{"compound": "tetragonal SrSnO3", "space_group": "I4/mcm", "system": "-1.5% biaxial strain in the (100) plane", "method": "PBEsol", "energy relative to the unstrained cell [meV/atom]": 5.934, "mean in-plane stress, positive in tension [GPa]": -4.662}
{"compound": "tetragonal Ni6PtFe", "space_group": "P4/mmm", "system": "+1% isotropic strain within the (110) plane", "method": "SevenNet-l3i5 (machine-learned potential)", "energy relative to the unstrained cell [meV/atom]": 2.574, "mean in-plane stress, positive in tension [GPa]": 3.592}
{"compound": "tetragonal ordered Hf0.25Zr0.75O2", "space_group": "I-42m", "system": "+1% axial strain in the [110] direction", "method": "PBEsol", "energy relative to the unstrained cell [meV/atom]": 0.737, "uniaxial stress, positive in tension [GPa]": 2.311}
{"compound": "hexagonal SiSbAsO7", "space_group": "P6_3", "system": "+1.6% isotropic strain within the (11-20) plane", "method": "PET-MAD-S 1.6 (machine-learned potential)", "energy relative to the unstrained cell [meV/atom]": 3.534, "mean in-plane stress, positive in tension [GPa]": 2.581}
{"compound": "monoclinic silver indium tungstate", "space_group": "P2/c", "system": "-1.6% isotropic strain within the (001) plane", "method": "PBEsol", "energy relative to the unstrained cell [meV/atom]": 4.077, "mean in-plane stress, positive in tension [GPa]": -2.864}
{"compound": "In2PAs", "space_group": "I-42d", "system": "+0.5% uniaxial strain along [001]", "method": "r²SCAN+D4", "energy relative to the unstrained cell [meV/atom]": 0.117, "uniaxial stress, positive in tension [GPa]": 0.280}
{"compound": "monoclinic GaInO3", "space_group": "Cm", "system": "-1% axial strain in the [010] direction", "method": "r2SCAN", "remark": "doubtful: it includes the strain energy of another functional's geometry", "energy relative to the unstrained cell [meV/atom]": 0.493}
{"compound": "tetragonal BiNb", "space_group": "I4_1md", "system": "-0.8% isotropic strain within the (001) plane", "method": "PET-MAD-S 1.6 (machine-learned potential)", "energy relative to the unstrained cell [meV/atom]": 2.160, "mean in-plane stress, positive in tension [GPa]": -1.879}
{"compound": "wurtzite ZnO", "space_group": "P63mc", "system": "+1.6% uniaxial strain along [1-100], other dimensions held", "method": "r²SCAN+D3(BJ)-ATM", "energy relative to the unstrained cell [meV/atom]": 1.970, "uniaxial stress, positive in tension [GPa]": 3.356}
{"compound": "β-PdBi2", "system": "-3.6% axial strain in the [110] direction", "method": "PBE+D3(BJ)", "remark": "doubtful", "energy relative to the unstrained cell [meV/atom]": 5.349}
{"compound": "tetragonal ordered Sn0.5Ge0.5", "space_group": "I-4m2", "system": "+3.6% strain along [110], no Poisson relaxation", "method": "GFN1-xTB (tight binding)", "energy relative to the unstrained cell [meV/atom]": 11.94, "uniaxial stress, positive in tension [GPa]": 5.160}
{"compound": "tetragonal ordered In0.25Ga0.25Al0.5P", "space_group": "P-42m", "system": "-1.2% axial strain in the [001] direction", "method": "GFN1-xTB (tight binding)", "energy relative to the unstrained cell [meV/atom]": 0.604, "uniaxial stress, positive in tension [GPa]": -0.685}